Computed values

[r2SCAN with the gap of HSE06, with independent particles] CaHgTi2O6 (space group P42/nmc): extinction coefficient k of the film at 633 nm = 0.00, film refractive index at 633 nm = 2.52